DFT results

Crystal & Space group & System & Functional & Remark & Result \\
\hline
alpha-quartz silica & P3$_{2}$21 & P$_{\mathrm{Si}}$–C$_{\mathrm{O}}$ complex, energetically preferred configuration in each charge state & DD-r²SCAN & the supercell may bias an open shell's anisotropy; not checked against measurements & slope of the formation energy with tensile biaxial strain in the (001) plane (charge 0) -7 meV/%; slope of the formation energy with tensile strain under uniaxial stress along [100] (charge 0, minimum over orientations) -23 meV/%; slope of the formation energy with tensile strain under uniaxial stress along [100] (charge 0, maximum over orientations) 25 meV/% \\
hydrolytic Si–N scission by the acid H$_{3}$O⁺(aq) in a Si(NH$_{2}$)$_{3}$-NH$_{2}$ cluster representing silicon nitride & - & associative pathway, 6 additional explicit waters, etchant concentration 1 mol/L & ωB97M-V/SMD//B3LYP-D4 & this method missed its lab check & electronic energy of the reactant complex relative to the separated reactants -88.2 kJ/mol; electronic energy of the first transition state relative to the separated reactants (Si-O forms) -71.7 kJ/mol; electronic energy of the first intermediate relative to the separated reactants (adduct) -104.5 kJ/mol; electronic energy of the second transition state relative to the separated reactants (H transfer) -92.3 kJ/mol; electronic energy of the second intermediate relative to the separated reactants (adduct) -93.7 kJ/mol; electronic energy of the third transition state relative to the separated reactants (2 H transfers) -90.4 kJ/mol \\
uncovered (110) face of tungsten & - & surface W atom (bonded to 10 W, and to 3 C of the adsorbate; level with the adsorbate-free surface's top heavy atom) beside intact adsorbed ZrCp(NMe2)3, θ = 0.88 nm⁻² & r²SCAN+rVV10 & partly dissociated, with a bond stretched by over 18% & shortest bond length W-W 2.67 Å; longest bond length W-W 3.21 Å; shortest bond length W-C (to the adsorbate) 2.13 Å; longest bond length W-C (to the adsorbate) 2.44 Å \\
the gas-phase dissociative electron attachment e⁻ + NbF5(PMe3) → NbF4(PMe3) + F⁻ & - & - & ωB97M-V//ωB97X-D3(BJ) & not checked against measurements & thermochemical threshold energy at 0 K 1.99 eV \\
uncovered (100) face of copper & - & N atom (in C2H6N; bonded to 2 C, and to 2 Cu of the surface) of reacted Sn(NMe2)4 (split into C6H18N3Sn (on Cu) and C2H6N (on Cu)), θ = 0.99 nm⁻² & r²SCAN ΔSCF on r²SCAN+rVV10 geometries & not checked against measurements; other products may be lower & core-level N 1s binding-energy shift (relative to N bonded to 2 C and Sn in gaseous Sn(NMe2)4, after adding the adsorbate-free surface's work function) -1.13 eV; initial-state part of the N 1s shift (relative to N bonded to 2 C and Sn in gaseous Sn(NMe2)4, after adding the adsorbate-free surface's work function) 1.35 eV; final-state (screening) part of the N 1s shift (relative to N bonded to 2 C and Sn in gaseous Sn(NMe2)4, after adding the adsorbate-free surface's work function) -2.48 eV \\
CH$_{2}$CHCH$_{2}$ on nickel-terminated δ-Ni$_{2}$Si(100) (axes b < a < c) with a pre-existing chlorine coverage of 1.9 atoms per nm² & - & cell cross-section 1.05 nm^2 & rev-vdW-DF2 & - & shortest bond from adsorbate C to surface Ni 2.05 Å; longest C-H bond length within the adsorbate 1.10 Å; longest C-C bond length within the adsorbate 1.45 Å \\
nitrogen on the oxygen site near the interface of a-Al$_{2}$O$_{3}$ on a-InGaZn$_{4}$O$_{7}$ & - & d$_{int}$ = 0.3 Å (in a-Al$_{2}$O$_{3}$, from interface #1) & HSE06 & one site in one model; shallow levels aren't counted; includes a wider rearrangement of the stack; a more oxidized form may be more stable; a charge that is stable in HSE06 wasn't tried in r2SCAN & stable charge with the Fermi level at the VBM of amorphous InGaZn4O7 5 e; stable charge with the Fermi level at the CBM of amorphous InGaZn4O7 -1 e \\
EtOH adsorbed on GaN(10-10), with one OH on each top Ga and one H on each top N & - & coverage 1.01 per nm², intact & r²SCAN+rVV10 & - & deformation energy of the surface 0.29 eV; deformation energy of the adsorbate 0.06 eV; interaction energy of the deformed adsorbate and surface -1.16 eV; nonlocal dispersion term of the adsorption energy -0.23 eV \\
sapphire (alumina) & - & Hf$_{\mathrm{Al}}$–Ga$_{\mathrm{Al}}$ complex, charge 0, spin 1/2, about C3 symmetry, nucleus: Al with 6 O at 1.80 to 2.00 Å, 2.91 Å from the atom with the most spin, mean of 3 alike & HSE06 & this charge is never the stable one; the isotropic part lacks core polarization & isotropic ²⁷Al hyperfine coupling a -3.18 MHz; axial ²⁷Al hyperfine coupling b (A∥ = a + 2b) 0.52 MHz \\
amorphous Ga-Zn-O with Ga:Zn = 2:1 & - & Ga atom (bonded to 4 O; 3.55 Å from the defect) at an O vacancy (charge +2; the missing O was bonded to 2 Ga and 1 Zn; nearest metals Ga at 1.9 Å, Ga at 2.2 Å, Zn at 2.5 Å, Ga at 3.4 Å and Ga at 3.5 Å) & LAK on r²SCAN geometries & such values missed their lab check; a learned potential made the glass & quadrupole coupling C_Q of ⁷¹Ga -18.5 MHz \\
orthorhombic MgZnO$_{2}$ (Pmc2₁) doped with W at 3.12% of the Mg sites, i.e. 6.6×10²⁰ W per cm³ & - & ordered alloy, periodic neutral dopants, undoped r2SCAN lattice, site symmetry m, no SOC & r2SCAN & the same calculation in HSE06 missed its lab check; another form is close in energy, and other methods may prefer it & theoretical change in the band gap (undoped host with as many electrons in jellium) -0.014 eV; rise of the absorption edge (undoped host with as many electrons in jellium) 0.747 eV; optical effective mass (undoped host with as many electrons in jellium) 0.438 m_e; unscreened plasma energy (undoped host with as many electrons in jellium) 1.44 eV \\
single Pt adatom at a close-packed step on the Ta(110) surface & - & - & transition-state theory on PBEsol & the same calculation in r2SCAN+rVV10 missed its lab check on barriers & rate per path of descending the step by a hop (25 °C) 2e-08 s⁻¹; rate per path of descending the step by a hop (100 °C) 0.00019 s⁻¹; rate per path of descending the step by a hop (250 °C) 6.4 s⁻¹; rate per path of descending the step by a hop (400 °C) 2100 s⁻¹ \\
TiC & Fm-3m & Cl migration by the interstitial mechanism, at rest Cl takes a site of C and pushes that atom out, under 1 bar each of HCl and H2, as if the solution stayed dilute and no compound formed & r²SCAN + harmonic transition-state theory & not checked against measurements; the lowest interstitial has a host atom off its site, which may take a high barrier to reach; the small cell strains the saddle, raising its energy; a lower path may have been missed & log10 of the permeability in atoms/(m s) (100 °C) -125.5; log10 of the permeability in atoms/(m s) (400 °C) -61.3; log10 of the permeability in atoms/(m s) (800 °C) -31.5 \\
perovskite SrZrO3 with 2 interstitial H and 1 Sr vacancy in 8 formula units & - & lowest arrangement found, stress-free, space group Pm, pseudocubic axes a ≤ b ≤ c & PBEsol & not checked against measurements & lattice constant a 4.057 Å; lattice constant b 4.094 Å; lattice constant c 4.120 Å; volume per formula unit 68.43 Å³; mean bond angle at the anions that join octahedra 154.6 degrees; largest deviation of a cell angle from 90° 0.4 degrees \\
the aqueous reaction H2O + Sn(OH)3(OSiF3) → SiF3(OH) + Sn(OH)4 & - & undissociated molecules at 1 mol/L in pure water, no explicit solvent & PBE0-D3(BJ)/SMD//B3LYP-D4 & checked against only a few measurements & Gibbs energy of reaction at 25 °C 0.8 kJ/mol \\
cubic tantalum carbide & - & vacancy-assisted diffusion of substitutional boron on carbon sites, path: the lowest for long-range travel & RPBE & a rival form or path lies close; not checked against measurements & lowest principal value of the saddle's elastic dipole less the ground state's orientation average (positive if it expands the crystal) -1.6 eV; middle principal value of the saddle's elastic dipole less the ground state's orientation average (positive if it expands the crystal) 3.8 eV; highest principal value of the saddle's elastic dipole less the ground state's orientation average (positive if it expands the crystal) 23.0 eV \\
a free-standing (001) film of 6 cation layers cut from antipolar orthorhombic (Pbca) ZrO2 & - & indexed on a 10.1 × 5.3 × 5.1 Å cell, bare, doped with 1 Ge for Zr per 53 Å² cell, dopants in the middle layers & one-shot HSE06 on r²SCAN+rVV10 orbitals and geometries & not checked against measurements; the k-mesh can miss a band edge & ionisation energy (face with the higher vacuum level) 7.84 eV; ionisation energy (face with the lower vacuum level) 7.70 eV; electron affinity (face with the higher vacuum level) 2.81 eV; electron affinity (face with the lower vacuum level) 2.66 eV; theoretical band gap (counting any surface states) 5.03 eV \\
bare Pd(111) & - & adsorbed product of the step N2H4 → NH2* + NH2* (N2H4 dissociates at its N-N bond), coverage 0.95 per nm² & r²SCAN on r²SCAN+rVV10 geometries & the product may have lower forms & work function with the adsorbate 4.38 eV \\
4H-silicon carbide & - & Mg$_{\mathrm{Si}}$–Cl$_{\mathrm{C}}$ complex, 4H polytype, charge -1, on the C site with 4 Si at 1.88 to 1.90 Å and the Si site with 4 C at 1.88 to 1.89 Å, atom: Mg with 3 C at 2.02 to 2.03 Å and 1 Cl at 2.30 Å, part of the defect & PBEsol ΔSCF on r²SCAN geometries & such values missed their lab check, which had only other elements; the frozen core may make Mg's shifts 10 to 20% too large & core-level Mg 2p binding-energy shift (relative to Mg on Si's site at charge -2) 1.13 eV \\
Zn$_{2}$SnO$_{4}$ (P$_{4122}$):Zr_Zn 12.5%, 3.1×10²¹ cm⁻³ & - & charge-neutral periodic doping, site bonded to 4 oxygen atoms, cell fixed to the undoped r2SCAN lattice, dopant site symmetry 1, no spin-orbit interaction & LAK on r²SCAN geometries & not checked against measurements; the host is distorted throughout the cell; another form is close in energy, and other methods may prefer it; the conduction band edge is ill-defined & shift on doping of the lowest level into which the conduction band edge splits -1.136 eV; spectral weight of the lowest level into which the conduction band edge splits 41 %; shift on doping of the second-lowest level into which the conduction band edge splits 1.094 eV; spectral weight of the second-lowest level into which the conduction band edge splits 37 % \\
CoSi & P213 & randomly placed interstitial C atoms, 3.1 per 100 lattice sites, begun with parallel moments, atoms at rest, averaged over directions & r²SCAN + Kubo-Greenwood on PBEsol geometries & not checked against measurements; unreliable and perhaps mostly an artifact, as the method gives even the perfect crystal a sizable resistivity; the host has few or slow carriers, so it may be off severalfold; the interstitials may not be on their most stable site; another site could change it twofold or more; this functional tends to overestimate metals' moments & residual resistivity of one spin channel alone (spin parallel to the starting moments) 840 μΩ cm; residual resistivity of one spin channel alone (spin antiparallel to the starting moments) 870 μΩ cm \\
initially bare Rh(111), after adsorbing 12.1 Cl per nm² & - & removal of one surface atom as RhCl3(g), 0.75 nm² cell & rev-vdW-DF2//r²SCAN+rVV10 & not checked against measurements; a rebuilt layer, which a real surface needn't reach; an upper bound; r2SCAN+rVV10's magnetism here may be an artefact & removal energy (at the easiest site found, with any ligands taken from the surface) 2.68 eV \\
formation of cyclo[C(CO)CHCHCHCH]* and H* from cyclo[C(CHO)CHCHCHCH]* on the Pt(111) facet & - & - & rev-vdW-DF2 & - & C-H distance in the transition state (breaking bond) 1.46 Å; magnitude of the transition state's imaginary frequency (rigid slab) 629 cm-1; net Bader charge on the adsorbate in the transition state 0.07 e; zero-point correction to the forward barrier -0.13 eV \\
saddle point for the gas-phase Ta(CH$_{3}$O)$_{2}$I$_{3}$ + CH$_{3}$OH → Ta(CH$_{3}$O)$_{3}$I$_{2}$ + HI protonolysis reaction & - & on the singlet potential energy surface & ωB97X-D3(BJ) & - & Ta-I distance (breaking bond) 3.94 Å; Ta-I Mayer bond order (breaking bond) 0.17; H-O distance (breaking bond) 1.08 Å; H-O Mayer bond order (breaking bond) 0.60; Ta-O distance (forming bond) 2.09 Å; Ta-O Mayer bond order (forming bond) 0.62 \\